Computed values

Within TASK on r2SCAN geometries, Si-site-doped SiGe (F-43m) with 8.7×10²⁰ B atoms per cm³ (3.7% of that sublattice) (chemically ordered alloy, periodic neutral impurities, r2SCAN lattice of the undoped host, spin-orbit coupling neglected) (remark: the same calculation in HSE06 missed its lab check) is found to have a m_opt (pristine host, rigid-band model, equal hole density) of 0.301 m0 and an unscreened Drude plasma frequency of the pure host with equivalent rigid-band hole doping of 1.99 eV.
3C-SiC (F-43m) with Te on 6.25% of the C sites (3.0×10²¹ cm⁻³) (periodic array of neutral dopants, at the undoped r2SCAN lattice, no spin-orbit coupling) was studied in LAK on r2SCAN geometries (remark: the same calculation in HSE06 missed its lab check), where its optical effective mass for the same electron doping modeled by a rigid Fermi-level shift in the undoped host equals 0.470 m0 and its unscreened Drude plasma frequency of the pure host with equivalent rigid-band electron doping equals 4.21 eV.
Within LAK on r2SCAN+rVV10 geometries, 2H-WS2 (P63/mmc) with As on 1.56% of the S sites (5.7×10²⁰ cm⁻³) (bulk layered crystal, periodic array of neutral dopants, at the undoped r2SCAN+rVV10 lattice, no spin-orbit coupling) (remark: the same calculation in HSE06 missed its lab check) is found to have a m_opt (pristine host, rigid-band model, equal hole density) of 0.744 m0 and an unscreened Drude plasma frequency of the pure host with equivalent rigid-band hole doping of 1.03 eV.
Within TASK on r2SCAN geometries, SiGe (F-43m) with a substitutional gallium concentration of 1.5×10²¹ cm⁻³ (6.25% of the silicon sublattice) (chemically ordered alloy, periodic neutral impurities, r2SCAN lattice of the undoped host, spin-orbit coupling neglected) (remark: the same calculation in HSE06 missed its lab check) is found to have a m_opt (pristine host, rigid-band model, equal hole density) of 0.321 m0 and an unscreened Drude plasma frequency of the pure host with equivalent rigid-band hole doping of 2.51 eV.
Within TASK on r2SCAN geometries, Te-substituted 3C-SiC (F-43m) at a doping level of 1.5×10²¹ atoms/cm³ (3.12% of C lattice positions) (non-SOC calculation, ordered array of neutral impurities, host at its undoped r2SCAN lattice constants) (remark: the same calculation in HSE06 missed its lab check) is found to have an optical effective mass for the same electron doping modeled by a rigid Fermi-level shift in the undoped host of 0.385 m0 and an unscreened Drude plasma frequency of the pure host with equivalent rigid-band electron doping of 3.29 eV.
the P-4m2 phase of Si₃Ge in which antimony substitutes for 4.17% of the silicon atoms (1.5×10²¹ dopants per cm³) (ordered alloy, periodic array of neutral dopants, site beside 2 Si and 2 Ge, at the undoped r2SCAN lattice, site symmetry mm2, no spin-orbit coupling) was studied in LAK on r2SCAN geometries (remark: the same calculation in HSE06 missed its lab check; another form is close in energy, and other methods may prefer it), where its optical effective mass for the same electron doping modeled by a rigid Fermi-level shift in the undoped host equals 0.473 m0 and its unscreened Drude plasma frequency of the pure host with equivalent rigid-band electron doping equals 2.10 eV.
Within LAK on r2SCAN geometries, 4.5×10²⁰ cm⁻³ Bi-doped SiC (polytype 3C, F-43m, Si-site dopant fraction 0.926%) (non-SOC calculation, ordered array of neutral impurities, host at its undoped r2SCAN lattice constants) (remark: the same calculation in HSE06 missed its lab check) is found to have an optical effective mass for the same electron doping modeled by a rigid Fermi-level shift in the undoped host of 0.337 m0 and an unscreened Drude plasma frequency of the pure host with equivalent rigid-band electron doping of 1.35 eV.
the P-4m2 phase of Si₃Ge in which gallium substitutes for 12.5% of the germanium atoms (1.5×10²¹ dopants per cm³) (chemically ordered alloy, periodic neutral impurities, r2SCAN lattice of the undoped host, spin-orbit coupling neglected) was studied in TASK on r2SCAN geometries (remark: the same calculation in HSE06 missed its lab check), where its m_opt (pristine host, rigid-band model, equal hole density) equals 0.344 m0 and its unscreened Drude plasma frequency of the pure host with equivalent rigid-band hole doping equals 2.46 eV.
Si₃Ge (P-4m2) doped with boron to 3.8×10²⁰ cm⁻³ (3.12% of the germanium sites) (chemically ordered alloy, periodic neutral impurities, r2SCAN lattice of the undoped host, spin-orbit coupling neglected) was studied in r2SCAN (remark: the same calculation in HSE06 missed its lab check), where its m_opt (pristine host, rigid-band model, equal hole density) equals 0.324 m0 and its unscreened Drude plasma frequency of the pure host with equivalent rigid-band hole doping equals 1.27 eV.
Within HSE06 on r2SCAN geometries, 1.85 at.% Te-substituted Si (Fd-3m, impurity density 9.2×10²⁰ cm⁻³) (non-SOC calculation, ordered array of neutral impurities, host at its undoped r2SCAN lattice constants) (remark: this method missed its lab check) is found to have an optical effective mass for the same electron doping modeled by a rigid Fermi-level shift in the undoped host of 0.359 m0 and an unscreened Drude plasma frequency of the pure host with equivalent rigid-band electron doping of 2.65 eV.
2H-phase MoSe₂ (P63/mmc) with 3.12% Nb-for-Mo substitution (dopant concentration 5.0×10²⁰ cm⁻³) (layered crystal in bulk form, neutral dopant superlattice, r2SCAN+rVV10 cell parameters of the undoped host, SOC excluded) was studied in TASK on r2SCAN+rVV10 geometries (remark: the same calculation in HSE06 missed its lab check; the sampled k-points may miss some valleys), where its hole optical effective mass (undoped host, same hole concentration, jellium background) equals 0.950 m0 and its unscreened plasmon energy of the undoped host at matched hole density in a homogeneous neutralizing background equals 0.856 eV.
Within r2SCAN, Si-site-doped SiGe (F-43m) with 3.7×10²⁰ Sb atoms per cm³ (1.56% of that sublattice) (chemically ordered alloy, periodic neutral impurities, r2SCAN lattice of the undoped host, spin-orbit coupling neglected) (remark: the same calculation in HSE06 missed its lab check) is found to have an optical effective mass for the same electron doping modeled by a rigid Fermi-level shift in the undoped host of 0.333 m0 and an unscreened Drude plasma frequency of the pure host with equivalent rigid-band electron doping of 1.23 eV.
Within HSE06 on r2SCAN+rVV10 geometries, 2H-MoSe2 (P63/mmc) with Nb on 12.5% of the Mo sites (2.0×10²¹ cm⁻³) (bulk layered crystal, periodic array of neutral dopants, at the undoped r2SCAN+rVV10 lattice, no spin-orbit coupling) (remark: this method missed its lab check; the sampled k-points may miss some valleys) is found to have a hole optical effective mass (undoped host, same hole concentration, jellium background) of 0.940 m0 and an unscreened plasmon energy of the undoped host at matched hole density in a homogeneous neutralizing background of 1.72 eV.
0.781 at.% Bi-substituted Si (Fd-3m, impurity density 3.9×10²⁰ cm⁻³) (non-SOC calculation, ordered array of neutral impurities, host at its undoped r2SCAN lattice constants) was studied in r2SCAN (remark: the same calculation in HSE06 missed its lab check), where its optical effective mass for the same electron doping modeled by a rigid Fermi-level shift in the undoped host equals 0.337 m0 and its unscreened Drude plasma frequency of the pure host with equivalent rigid-band electron doping equals 1.26 eV.
Si₃Ge (P-4m2) doped with gallium to 2.5×10²⁰ cm⁻³ (2.08% of the germanium sites) (chemically ordered alloy, periodic neutral impurities, r2SCAN lattice of the undoped host, spin-orbit coupling neglected) was studied in TASK on r2SCAN geometries (remark: the same calculation in HSE06 missed its lab check), where its m_opt (pristine host, rigid-band model, equal hole density) equals 0.286 m0 and its unscreened Drude plasma frequency of the pure host with equivalent rigid-band hole doping equals 1.10 eV.
Within LAK on r2SCAN geometries, Ge-site-doped SiGe (F-43m) with 8.7×10²⁰ Sb atoms per cm³ (3.7% of that sublattice) (chemically ordered alloy, periodic neutral impurities, r2SCAN lattice of the undoped host, spin-orbit coupling neglected) (remark: the same calculation in HSE06 missed its lab check) is found to have an optical effective mass for the same electron doping modeled by a rigid Fermi-level shift in the undoped host of 0.385 m0 and an unscreened Drude plasma frequency of the pure host with equivalent rigid-band electron doping of 1.76 eV.
the P-4m2 phase of Si₃Ge in which bismuth substitutes for 12.5% of the germanium atoms (1.5×10²¹ dopants per cm³) (chemically ordered alloy, periodic neutral impurities, r2SCAN lattice of the undoped host, spin-orbit coupling neglected) was studied in r2SCAN (remark: the same calculation in HSE06 missed its lab check), where its optical effective mass for the same electron doping modeled by a rigid Fermi-level shift in the undoped host equals 0.461 m0 and its unscreened Drude plasma frequency of the pure host with equivalent rigid-band electron doping equals 2.12 eV.
Within LAK on r2SCAN geometries, SiGe (F-43m) with Bi on 3.12% of the Si sites (7.3×10²⁰ cm⁻³) (ordered alloy, periodic array of neutral dopants, at the undoped r2SCAN lattice, no spin-orbit coupling) (remark: the same calculation in HSE06 missed its lab check) is found to have an optical effective mass for the same electron doping modeled by a rigid Fermi-level shift in the undoped host of 0.376 m0 and an unscreened Drude plasma frequency of the pure host with equivalent rigid-band electron doping of 1.64 eV.
Within r2SCAN, 3C-SiC (F-43m) with Te on 1.56% of the C sites (7.6×10²⁰ cm⁻³) (periodic array of neutral dopants, at the undoped r2SCAN lattice, no spin-orbit coupling) (remark: the same calculation in HSE06 missed its lab check) is found to have an optical effective mass for the same electron doping modeled by a rigid Fermi-level shift in the undoped host of 0.372 m0 and an unscreened Drude plasma frequency of the pure host with equivalent rigid-band electron doping of 2.37 eV.
Si₃Ge (P-4m2) doped with indium to 7.5×10²⁰ cm⁻³ (2.08% of the silicon sites) (ordered alloy, periodic array of neutral dopants, site beside 2 Si and 2 Ge, at the undoped r2SCAN lattice, site symmetry mm2, no spin-orbit coupling) was studied in HSE06 on r2SCAN geometries (remark: this method missed its lab check; another form is close in energy, and other methods may prefer it), where its m_opt (pristine host, rigid-band model, equal hole density) equals 0.348 m0 and its unscreened Drude plasma frequency of the pure host with equivalent rigid-band hole doping equals 1.73 eV.
2H-WS₂ (space group P63/mmc) doped with 2.3×10²¹ cm⁻³ vanadium occupying 12.5% of the tungsten sites (layered crystal in bulk form, neutral dopant superlattice, r2SCAN+rVV10 cell parameters of the undoped host, SOC excluded) was studied in LAK on r2SCAN+rVV10 geometries (remark: the same calculation in HSE06 missed its lab check), where its m_opt (pristine host, rigid-band model, equal hole density) equals 0.848 m0 and its unscreened Drude plasma frequency of the pure host with equivalent rigid-band hole doping equals 1.93 eV.
Within TASK on r2SCAN+rVV10 geometries, 2H-MoSe2 (P63/mmc) with Re on 12.5% of the Mo sites (2.0×10²¹ cm⁻³) (bulk layered crystal, periodic array of neutral dopants, at the undoped r2SCAN+rVV10 lattice, no spin-orbit coupling) (remark: the same calculation in HSE06 missed its lab check) is found to have an optical effective mass for the same electron doping modeled by a rigid Fermi-level shift in the undoped host of 0.869 m0 and an unscreened Drude plasma frequency of the pure host with equivalent rigid-band electron doping of 1.79 eV.
Within TASK on r2SCAN geometries, Si₃Ge (P-4m2) doped with 2.5×10²⁰ cm⁻³ phosphorus (2.08% of the Ge sites) (chemically ordered alloy, periodic neutral impurities, r2SCAN lattice of the undoped host, spin-orbit coupling neglected) (remark: the same calculation in HSE06 missed its lab check; the sampled k-points may miss some valleys) is found to have an electron optical mass in the jellium-doped pure host at equal carrier density of 0.446 m0 and an intraband plasma frequency of the pure host at equal electron doping with a homogeneous neutralizing background of 0.881 eV.
diamond-cubic Si (Fd-3m) with 3.12% of its atoms replaced by In (1.5×10²¹ cm⁻³) (non-SOC calculation, ordered array of neutral impurities, host at its undoped r2SCAN lattice constants) was studied in LAK on r2SCAN geometries (remark: the same calculation in HSE06 missed its lab check), where its m_opt (pristine host, rigid-band model, equal hole density) equals 0.409 m0 and its unscreened Drude plasma frequency of the pure host with equivalent rigid-band hole doping equals 2.29 eV.
Within r2SCAN, Si₃Ge (P-4m2) doped with 2.5×10²⁰ cm⁻³ phosphorus (0.694% of the Si sites) (ordered alloy, periodic array of neutral dopants, site beside 4 Si, at the undoped r2SCAN lattice, site symmetry -42m, no spin-orbit coupling) (remark: the same calculation in HSE06 missed its lab check; another form is close in energy, and other methods may prefer it; the sampled k-points may miss some valleys) is found to have an electron optical mass in the jellium-doped pure host at equal carrier density of 0.436 m0 and an intraband plasma frequency of the pure host at equal electron doping with a homogeneous neutralizing background of 0.892 eV.
Ge-site-doped SiGe (F-43m) with 7.3×10²⁰ Sb atoms per cm³ (3.12% of that sublattice) (chemically ordered alloy, periodic neutral impurities, r2SCAN lattice of the undoped host, spin-orbit coupling neglected) was studied in r2SCAN (remark: the same calculation in HSE06 missed its lab check), where its optical effective mass for the same electron doping modeled by a rigid Fermi-level shift in the undoped host equals 0.370 m0 and its unscreened Drude plasma frequency of the pure host with equivalent rigid-band electron doping equals 1.65 eV.
Within TASK on r2SCAN geometries, 3C-SiC (F-43m) with P on 1.56% of the Si sites (7.6×10²⁰ cm⁻³) (periodic array of neutral dopants, at the undoped r2SCAN lattice, no spin-orbit coupling) (remark: the same calculation in HSE06 missed its lab check) is found to have an optical effective mass for the same electron doping modeled by a rigid Fermi-level shift in the undoped host of 0.322 m0 and an unscreened Drude plasma frequency of the pure host with equivalent rigid-band electron doping of 1.80 eV.
Within r2SCAN on r2SCAN+rVV10 geometries, 2H-phase WSe₂ (P63/mmc) with 2% Nb-for-W substitution (dopant concentration 3.2×10²⁰ cm⁻³) (layered crystal in bulk form, neutral dopant superlattice, r2SCAN+rVV10 cell parameters of the undoped host, SOC excluded) (remark: the same calculation in HSE06 missed its lab check; the sampled k-points may miss some valleys) is found to have a hole optical effective mass (undoped host, same hole concentration, jellium background) of 0.858 m0 and an unscreened plasmon energy of the undoped host at matched hole density in a homogeneous neutralizing background of 0.720 eV.
2H-WS2 (P63/mmc) with N on 1.56% of the S sites (5.7×10²⁰ cm⁻³) (bulk layered crystal, periodic array of neutral dopants, at the undoped r2SCAN+rVV10 lattice, no spin-orbit coupling) was studied in r2SCAN on r2SCAN+rVV10 geometries (remark: the same calculation in HSE06 missed its lab check), where its m_opt (pristine host, rigid-band model, equal hole density) equals 0.765 m0 and its unscreened Drude plasma frequency of the pure host with equivalent rigid-band hole doping equals 1.02 eV.
Within r2SCAN, Si (Fd-3m) with Al on 0.781% of the Si sites (3.9×10²⁰ cm⁻³) (periodic array of neutral dopants, at the undoped r2SCAN lattice, no spin-orbit coupling) (remark: the same calculation in HSE06 missed its lab check) is found to have a m_opt (pristine host, rigid-band model, equal hole density) of 0.343 m0 and an unscreened Drude plasma frequency of the pure host with equivalent rigid-band hole doping of 1.25 eV.
Within r2SCAN, Si₃Ge (P-4m2) doped with antimony to 2.5×10²⁰ cm⁻³ (2.08% of the germanium sites) (chemically ordered alloy, periodic neutral impurities, r2SCAN lattice of the undoped host, spin-orbit coupling neglected) (remark: the same calculation in HSE06 missed its lab check) is found to have an optical effective mass for the same electron doping modeled by a rigid Fermi-level shift in the undoped host of 0.435 m0 and an unscreened Drude plasma frequency of the pure host with equivalent rigid-band electron doping of 0.892 eV.
Within r2SCAN on r2SCAN+rVV10 geometries, 2H-WSe2 (P63/mmc) with Nb on 3.12% of the W sites (5.0×10²⁰ cm⁻³) (bulk layered crystal, periodic array of neutral dopants, at the undoped r2SCAN+rVV10 lattice, no spin-orbit coupling) (remark: the same calculation in HSE06 missed its lab check) is found to have a m_opt (pristine host, rigid-band model, equal hole density) of 0.885 m0 and an unscreened Drude plasma frequency of the pure host with equivalent rigid-band hole doping of 0.886 eV.